Calculated properties

crystal  symmetry  system  functional  remark  result  observed
Y12Cu5Sn  Immm  -  DFT (r2SCAN)  -  volumetric mass density 5.34 g cm⁻³; E_hull (compound itself excluded from the hull) 18 meV atom⁻¹; cohesive energy per atom 4.26 eV/atom; Fermi-level density of states 0.79 per eV per atom  -
Cu2SiSe3  Cc  -  DFT (r2SCAN)  -  volumetric mass density 5.25 g cm⁻³; E_hull (compound itself excluded from the hull) 19 meV atom⁻¹; cohesive energy per atom 3.69 eV/atom  density = 5.15 g/cm³ (β, monoclinic)
Sc4GaS3  R-3m  -  DFT (r2SCAN)  -  volumetric mass density 3.89 g cm⁻³; E_hull (compound itself excluded from the hull) 45 meV atom⁻¹; cohesive energy per atom 5.21 eV/atom; Fermi-level density of states 0.47 per eV per atom  -
NaZn(OH)3  P4_2bc  -  r2SCAN+rVV10  -  net magnetic moment μ 0.00 μ_B/atom  -
Ca(N3)2  Fddd  -  B3LYP  -  calculated energy band gap 5.07 eV  -
SrB2O4  Pbcn  -  r2SCAN+rVV10  -  calculated energy band gap 5.63 eV  -
ThOTe  P4/nmm  -  DFT (r2SCAN)  -  formation enthalpy -2.90 eV/atom  -
ilmenite-type ZnTiO3  -  -  r2SCAN+rVV10  -  lattice thermal conductivity along the most conductive direction at 300 K (BTE, r2SCAN) 7.29 W m⁻¹ K⁻¹  -
SbTe3  P4/mmm  (101) surface  r2SCAN+rVV10  -  electron work function 4.65 eV  -
Sr2PrSbO6  P21/c  (001) surface  DFT (r2SCAN)  -  surface energy σ 1.11 J m⁻²  -
RbPbIO6  P312  -  r2SCAN with independent particles and HSE06's gap  -  Abbe number 23.7; spread of the absorption onset energy E_onset between polarisations 0.02 eV; high-frequency dielectric constant ε_∞ in the independent-particle approximation 3.19; photovoltaic efficiency limit for an absorber thickness of 500 nm 0.6 %; absorption coefficient at 589 nm 0.00 per μm  -
TlSbO4  P2_1/c  -  DFT (r2SCAN)  -  G-modulus 66 GPa; Young's modulus E 173 GPa  -
Pb2Ti3O8  P2_1/m  -  r2SCANh  -  calculated direct band gap 3.52 eV; calculated SOC-corrected band gap 3.40 eV; volumetric mass density 6.51 g cm⁻³; E_hull (compound itself excluded from the hull) 77 meV atom⁻¹  -
HfSnO4  Cmmm  -  DFT (r2SCAN)  -  ε_elec from r2SCAN 4.17  -
TlTaSe3  Pnma  -  HSE06+D3  -  V/N 24.3 A^3/atom  -
ZnSnF4  P-1  -  Boltzmann equation in r2SCAN  -  average frequency-normalised phonon linewidth at 300 K (Boltzmann transport, r2SCAN) 20.98 %  -
SrIn2O4  Pnma  -  hybrid DFT (HSE06)  -  valence band complexity factor N_v*K* from HSE06 7.3; minimum effective mass of holes over all directions at the HSE06 level 2.14 m₀; HSE06 hole effective mass along the heaviest direction 8.09 m₀; min[E_VB1(k) − E_VB2(k)] for the top two valence bands near the VBM (HSE06) 0.00 eV; assured HSE06 complexity factor for holes 6.8; assured hole density-of-states effective mass (HSE06) 9.54 m₀  -
BaSrNiWO6  F-43m  -  r2SCAN+U  -  volumetric mass density 7.32 g cm⁻³; E_hull (compound itself excluded from the hull) 11 meV atom⁻¹  -
Zn3V2O8  Cmce  -  DFT (r2SCAN)  -  volumetric mass density 4.91 g cm⁻³; E_hull (compound itself excluded from the hull) -1 meV atom⁻¹; cohesive energy per atom 4.93 eV/atom  density = 5000 kg/m³
cristobalite-type BPO4  -  -  DFT (r2SCAN)  -  formation enthalpy -2.48 eV/atom  -
ordered Hf0.5Ti2.5C2  Cm  -  DFT (r2SCAN)  -  volumetric mass density 6.14 g cm⁻³; E_hull (compound itself excluded from the hull) 17 meV atom⁻¹; cohesive energy per atom 6.92 eV/atom; Fermi-level density of states 0.41 per eV per atom  -
BaZn2O3  Cmc21  bands: hse06, direction: fastest, kelvin: 300, field: 100, length: 50  ensemble Monte Carlo (on r2SCAN's valleys corrected by HSE06)  with imaginary phonons left out  electron ⟨v⟩ over the first 50 nm travelled at F = 100 kV/cm 0.80 10⁷ cm/s; Monte Carlo electron mobility along the field 120 cm2/V·s  -
SrCd3O4  Cmmm  gap: G0W0, wavelength: 589, thickness: 500  r2SCAN with independent particles and G0W0's gap, where absorption reaches 1 per μm  0.81 eV above the gap  optical absorption edge taken at α = 1 μm⁻¹ 2.32 eV  -
HfNi4Pd  F-43m  -  a calculation of the electrons' pair interaction (RPA screening on LDA's bands, with Morel-Anderson retardation)  -  effective Coulomb repulsion μ* at a phonon energy scale of 25 meV 0.12  -
Ba3Zr2O7  I4/mmm  -  r2SCAN+rVV10  -  volumetric mass density 6.13 g cm⁻³; E_hull (compound itself excluded from the hull) -1 meV atom⁻¹; cohesive energy per atom 6.74 eV/atom  -
Hf3Zr2Si4  P4_12_12  -  DFT (r2SCAN)  -  V/N 18.0 A^3/atom  -
NaSr2Au4  P-1  -  DFT (r2SCAN)  -  G-modulus 13 GPa; Young's modulus E 36 GPa  -
Sc3Bi2Se  P-3m1  -  DFT (r2SCAN)  -  logarithmic average phonon frequency ω_log 16.2 meV; r2SCAN-calculated λ × mean-squared phonon energy 102 meV²  -
SrNd2O4  Fd-3m  -  DFT (r2SCAN)  -  lattice thermal conductivity along the most conductive direction at 300 K (BTE, r2SCAN) 10.70 W m⁻¹ K⁻¹  -
MgScAlO4  R3m  -  r2SCAN+rVV10  -  net magnetic moment μ 0.00 μ_B/atom  -
NiAs-type BaO  P6_3/mmc  -  r2SCAN0  -  net magnetic moment μ 0.00 μ_B/atom  -
Ca2Pt3O8  R-3m  -  DFT (r2SCAN)  -  net magnetic moment μ 0.00 μ_B/atom  -